First-principles data

An O atom (bonded to 2 Ge at 1.72 to 1.73 Å with an angle of 158°; 3.6 Å from the defect's centre; 2.9 Å into the amorphous GeO2 from the interface) at a Ge dangling bond (backed by two Ge and one O) with added F (charge 0; 0.1 Å into the Ge from the interface) in a stack of GeO$_{2}$/Ge(001) stack was studied in HSE06 ΔSCF (remark: atoms' shifts narrowly missed their lab check; one small model of the interface), where its O 1s XPS peak shift toward higher binding energy from the average position inside the amorphous GeO$_{2}$ before the defect is introduced equals -0.20 eV.
A Zn atom (bonded to 4 O; 3.44 Å from the defect) at an O vacancy with one H 2.4 Å away (charge -1; as H on metal; the missing O was bonded to 2 In and 2 Zn; the metals nearest to the vacant site are In at 1.8 Å, Zn at 2.2 Å, In at 2.4 Å, Zn at 2.4 Å and Zn at 3.5 Å) in a-InZnO (In:Zn = 1:2) was studied in DFT (r2SCAN) (remark: not checked against measurements; a learned potential made the glass; it may ionize in a larger cell; metals trap two of the electrons, and in HSE06 such forms are almost never as stable as charge +1; without the cell's charged background, about 0.2 eV higher per unit of positive charge; with the core hole its sign may differ), where its initial-state Zn 1s core-level binding energy shift relative to the Zn average in the defect-free film equals -0.08 eV and its change in the atom's initial-state Zn 1s binding energy on introducing the defect equals 0.00 eV.
the second transition state in the aqueous oxidation of the Si-Si bond of SiH(SiH3)F-SiH3 (a cluster model of silicon) by H2O2 with F⁻ (3 further explicit waters, etchant at 1 mol/L, its parts already together, multistep oxidation; at this point: Si-O forms, Si-Si breaks, O-O breaks and 3 H transfers) was studied in B3LYP-D4/C-PCM, where its internuclear distance of the scissile Si–Si bond to the leaving group equals 2.471 angstrom and its magnitude of the imaginary frequency ν‡ equals 396 1/cm.
Within DD-RSH-CAM, P replacing N in Al$_{7}$BN$_{8}$ (space group Cm, #8) (ordered alloy, lattice site 2a, coordination shell B ×1, Al ×3 at avg. 1.83 Å) (remark: this charge state isn't settled) is found to have a P–N nearest-neighbour bond length for charge +6 of 1.72 angstrom, an off-centre displacement of the P atom at charge +6 of 1.80 angstrom, a P–N nearest-neighbour bond length for charge +4 of 1.74 angstrom, an off-centre displacement of the P atom at charge +4 of 1.38 angstrom, a P–N nearest-neighbour bond length for charge +2 of 1.84 angstrom and an off-centre displacement of the P atom at charge +2 of 0.28 angstrom.
The band of the antisymmetric C-H stretch of CH3 bonded to Si (6 modes per cell) at the reacting site after the step O-H* + SiMe3(NMe2) → O-SiMe3* + HNMe2 on amorphous HfO$_{2}$ with a surface OH density of 6.7 nm⁻² (cell area 1.2 nm²) was studied in r2SCAN+rVV10 (remark: such values missed their lab check in r2SCAN+rVV10; one small patch, and a learned potential made the glass; the product may have lower forms), where its lowest harmonic normal-mode frequency within the band equals 3068 1/cm, its harmonic wave number of the uppermost mode in the band equals 3096 1/cm, its band position in the harmonic approximation with the electric vector perpendicular to the surface equals 3077 1/cm and its harmonic vibrational wavenumber for polarisation in the surface plane equals 3088 1/cm.
A missing B atom in c-BN (total spin moment of 2 μB in the -1 charge state and 1 μB in the -2 charge state) was studied in DFT (r2SCAN) (remark: such values missed their lab check), where its PL FWHM (0 K, hole capture, initial charge -2) equals 0.47 eV.
a 2-atom Ru cluster on θ-TaN(0001), with a full layer of NH in the places of the next N (lowest form found, unreacted with the surface) was studied in r2SCAN+rVV10 (remark: this method missed its lab check; the intact adatom is only metastable; rests on an intact structure that is metastable against reacting with the surface; the program warned about an electronic state; the slab's magnetism may be an artefact; an idealized termination), where its energy released per atom when isolated adatoms aggregate into the cluster (positive if exothermic) equals 0.20 eV and its energy to remove one atom from the cluster as an isolated adatom equals 0.40 eV.
Be replacing Cd in zinc-blende CdS (space group F$\bar{4}$3m, #216) (atoms exchanged with reservoirs of the pure elements) was studied in rev-vdW-DF2 with HSE06 band edges (remark: not checked against measurements), where its E$_{form}$ (E$_{F}$ at midgap) equals -0.51 eV and its stable charge state q at midgap E$_{F}$ equals 0.00 e.
Se replacing O in α-Al$_{2}$O$_{3}$ (charge +1, spin 1/2, about C2 symmetry, nucleus: O with 4 Al at 1.87 to 2.01 Å, 2.68 Å from the atom with the most spin, mean of 2 alike) was studied in r2SCAN on HSE06 geometries (remark: this charge is never the stable one; in a test radical the isotropic part was over 25% off the all-electron value), where its a$_{iso}$(¹⁷O) equals -13.1 MHz and its ¹⁷O anisotropic hfi parameter (A∥ − a)/2 equals -8.43 MHz.
CH$_{3}$NHC/CoSi$_{2}$(110) with mixed Co/Si termination was studied in rev-vdW-DF2 (remark: this method missed its lab check), where its E$_{f}$ [CH$_{4}$(g)/NH$_{3}$(g)/H$_{2}$(g) reference] equals 2.16 eV.
Within r2SCAN+rVV10, the removal of one surface atom as GeH(g) on Ge(100)-(2×1) with singly H-capped dimer atoms and 1.6 O/nm² adsorbed (1.28 nm² surface cell) (remark: not checked against measurements; a rebuilt layer, which a real surface needn't reach; an upper bound) is found to have a lowest removal energy found among the sites, with any ligands supplied by the surface of 5.21 eV.
Within LAK on r2SCAN geometries, an O atom (bonded to 2 Ga and 1 Zn at 1.81 to 1.93 Å) in a-GaZnO (Ga:Zn = 2:1) (sample 5, generated by quenching, no defect introduced) (remark: such values missed their lab check; a learned potential made the glass) is found to have a NQCC C_Q for ¹⁷O of 4.60 MHz.
Mo on In's site next to a vacancy of In in bixbyite In2O3 (space group Ia-3) (charge +1, spin 1/2, on the In site with 6 O at a mean 2.18 Å and the In site with 6 O at a mean 2.19 Å, about C1 symmetry, nucleus: Mo with 6 O at 1.75 to 2.20 Å, part of the defect, 5.45 Å from the atom with the most spin) was studied in PBEsol on HSE06 geometries (remark: transition-metal guests' couplings missed their lab check; this charge is never the stable one), where its ⁹⁵Mo Fermi contact coupling equals 0.06 MHz and its molybdenum-95 axial hyperfine coupling b (A∥ = a + 2b) equals -0.02 MHz.
Within r2SCAN+rVV10, the etch reaction LaCl3(s) + SMe2(g) → LaCl3(SMe2)(g) of bulk crystalline LaCl$_{3}$ (space group P63/m) is found to have an overall ΔE per removed atom of 2.38 eV.
Al replacing Si next to Ti replacing Hf in zircon-type HfSiO$_{4}$ (net charge 0, electron spin 1/2, roughly Cs local symmetry) was studied in PBEsol on HSE06 geometries, where its total spin-up minus spin-down population of the Al atoms equals -0.01 electrons, its total spin-up minus spin-down population of the Hf atoms equals -0.02 electrons, its total spin-up minus spin-down population of the O atoms equals 1.05 electrons, its total spin-up minus spin-down population of the Si atoms equals -0.01 electrons and its total spin-up minus spin-down population of the Ti atoms equals -0.02 electrons.
Sn/Ti(0001) (single adatom) was studied in transition-state theory on PBEsol (remark: the same calculation in r2SCAN+rVV10 missed its lab check on barriers; the program warned about an electronic state; only a scale, as the barrier is under 3 kT), where its site-to-site jump frequency per path along the easiest direction at 25 °C equals 9e+11 s⁻¹, its site-to-site jump frequency per path along the easiest direction at 100 °C equals 1e+12 s⁻¹, its site-to-site jump frequency per path along the easiest direction at 250 °C equals 1.2e+12 s⁻¹ and its site-to-site jump frequency per path along the easiest direction at 400 °C equals 1.3e+12 s⁻¹.
An O atom (bonded to 2 In and 1 Ga; 3.20 Å from the defect) at interstitial H (charge -1; as H on metal; nearest metals Ga at 1.7 Å, In at 1.9 Å, In at 2.4 Å, Ga at 2.9 Å and Ga at 3.4 Å) in a-InGaO (In:Ga = 1:2) was studied in LAK on r2SCAN geometries (remark: such values missed their lab check; a learned potential made the glass; usually not the lowest form at this charge), where its NQCC C_Q for ¹⁷O equals 3.70 MHz.
The etch reaction CaO(s) + 2 HCl(g) + pyridine(g) → CaCl2(py)(g) + H2O(g) (py = pyridine) of bulk CaO (space group Fm-3m) was studied in RPBE//r2SCAN+rVV10 (remark: only r2SCAN+rVV10 has a lab check's verdict), where its overall ΔE per removed atom equals -0.93 eV.
Within CCSD(T)//ωB97X-D3(BJ), the gas-phase dissociative electron attachment e⁻ + NbCl5(PH3) → NbCl4(PH3) + Cl⁻ (remark: not checked against measurements) is found to have a 0 K thermochemical threshold energy of -0.60 eV.
Within DFT (r2SCAN), a Ga atom (bonded to 4 O and 1 H; to 4 O without the defect; 1.75 Å from the defect) at an O vacancy holding one H (charge +1; as H on metal; the missing O was bonded to 2 Ga and 1 Zn; nearest metals Ga at 1.7 Å, Zn at 2.2 Å, Ga at 2.2 Å, Zn at 2.8 Å and Ga at 3.2 Å) in amorphous multicomponent oxide with In, Ga and Zn cations in a mole ratio of 2:3:1 (remark: such values missed their lab check; a learned potential made the glass; includes a lasting rearrangement of the glass) is found to have a ⁷¹Ga C_Q of -17.9 MHz and an EFG asymmetry parameter η of 0.64.
the surface reaction NH$_{3}$(ads) + O(ads) → NH$_{2}$(ads) + OH(ads) on Rh(111) bearing 9.9 preadsorbed O per nm² (surface cell area 1.01 nm²) was studied in r2SCAN+rVV10//rev-vdW-DF2 (remark: not checked against measurements; the layer rearranges into a higher form than its reference, and a lower one may exist; the search may have missed a lower arrangement of the layer; the slab's lower magnetic state isn't used), where its reaction energy relative to isolated adsorbed species, without coadsorbate interactions equals 0.78 eV.
SiH$_{2}$I$_{2}$ on the Si-terminated (10$\bar{1}$2) surface of TaSi$_{2}$ precovered with 7.9 Br/nm² (surface cell area 1.53 nm²) was studied in optB88-vdW//rev-vdW-DF2 (remark: the same calculation in rev-vdW-DF2 missed its lab check on clean surfaces; the surface itself rearranges; an adsorbed state may be short-lived; it may split as it lands; the layer has a lower arrangement that the search missed; may include a further rebuilding of the surface), where its adsorption energy, with more negative values meaning stronger binding equals -0.58 eV.
Within PBEsol on HSE06 geometries, Ni replacing Ti in tetragonal SrTiO$_{3}$ (space group I4/mcm, #140) (charge -1, spin 1/2, about C1 symmetry, nucleus: Ni with 6 O at 1.90 to 2.06 Å, part of the defect and with the most spin) (remark: not checked against measurements; some of the distortion may be the host's own) is found to have a C$_{Q}$(⁶¹Ni) of -38.0 MHz.
Within PBEsol on HSE06 geometries, Ca on Y's site next to N on O's site in cubic Y2O3 (space group Ia-3) (charge +2, spin 1, on the Y site with 6 O at a mean 2.28 Å, about C1 symmetry) is found to have a total spin-up minus spin-down population of the Ca atoms of 0.03 electrons, a total spin-up minus spin-down population of the N atoms of 1.22 electrons, a total spin-up minus spin-down population of the O atoms of 0.69 electrons and a total spin-up minus spin-down population of the Y atoms of 0.06 electrons.